## PdSiTi [#62], In(Si) defect, 1/8 substitution
SevenNet-l3i5+D3(BJ) (machine-learned potential) results
substitutional energy: 2.10 eV

## ordered Sn0.4Si0.1Ge0.5 [#8], Sb(Sn) defect (site 2 of 4), 1/12 substitution
optB88-vdW results
remark: doubtful: it includes the strain energy of another functional's geometry
substitutional energy: 0.48 eV

## Ruddlesden-Popper Sr2TiO4 [I4/mmm], Co substituting for Ti, 1 in 5
DFT-r2SCAN results
substitutional energy: 7.46 eV

## Cu2HgSnTe4 [I-42m], Be substituting for Cu, 1 in 8
DFT-PBEsol results
substitutional energy: 0.07 eV